## 4H-SiC, migration of the P interstitial, path: the lowest for long-range travel within one plane, charge +3
HSE results
remark: a rival form or path lies close; not checked against measurements
lowest principal value of the migration dipole tensor, P$_{saddle}$ − ⟨P$_{ground}$⟩ with the ground state averaged over its orientations (positive when it dilates the lattice): -19.4 eV
intermediate principal value of the saddle-point elastic dipole tensor relative to the orientation-averaged ground state (positive = expansive): -18.3 eV
max. principal value of the migration dipole tensor, transition state minus orientational average of the ground state (> 0 for expansion): -11.3 eV